compound; case; functional; remark; enthalpy at 298 K relative to the separated reactants [kJ/mol]
product complex of the vapor-phase ligand redistribution WH(CH3)5 + AlH3 → WH2(CH3)4 + AlH2(CH3); spin singlet; PBE0-D3(BJ)//ωB97X-D3(BJ); not checked against measurements; -215.5